Computed values

AM05 gives TiVNb2O8 in Immm (remark: doubtful: it includes the strain energy of another functional's geometry) a mixing energy relative to VNbO4 and TiNbO4 in the Cmm2 structure of -4.305 meV per atom.